{"formula": "AlVO3", "sg": "R-3, rhombohedral", "case": "(0001) face", "xc": "DFT-r2SCAN", "surface energy γ [J/m2]": 1.71}
{"formula": "K4AgTeS2", "sg": "C2", "case": "(010) surface", "xc": "DFT-r2SCAN", "surface energy γ [J/m2]": 0.23}
{"formula": "Hg3Cd4Te6I2", "sg": "Cm, monoclinic", "case": "(010) face", "xc": "DFT-r2SCAN", "surface energy γ [J/m2]": 0.15}
{"formula": "Ti7Mn8Sn5", "sg": "I4/m, tetragonal", "case": "(312) face", "xc": "DFT-r2SCAN", "surface energy γ [J/m2]": 1.37}
{"formula": "AlVN2", "sg": "P6_3/mmc, hexagonal", "case": "(20-21) face", "xc": "DFT-r2SCAN", "remark": "may be polar", "surface energy γ [J/m2]": 2.66}
{"formula": "Co6RhPd", "sg": "Fm-3m, cubic", "case": "(110) face", "xc": "DFT-r2SCAN", "surface energy γ [J/m2]": 2.42}
{"formula": "Nb2V3Ge", "sg": "R-3m, rhombohedral", "case": "(0001) face", "xc": "DFT-PBEsol", "surface energy γ [J/m2]": 2.65}
{"formula": "gamma-NaFeO2", "case": "(100) face", "xc": "DFT-r2SCAN", "surface energy γ [J/m2]": 1.00}